DFT results

La2MgPt4Si3 (P-4m2) by r2SCAN meta-GGA -> lightness (L*) 72, a* value 4, b* coordinate in CIELAB colour space 2, C*_ab 5
YMnCuGe2 (I-4m2) by r2SCAN meta-GGA -> lightness (L*) 74, a* value 1, b* coordinate in CIELAB colour space 3, C*_ab 3